DFT results

[r2SCAN meta-GGA] half-Heusler HfPdSn in F-43m: Poisson's ratio (Hill average) = 0.296, longitudinal speed of sound in a polycrystal = 4.580 km/s, transverse speed of sound in a polycrystal = 2.467 km/s, elastic Debye temperature = 296.8 K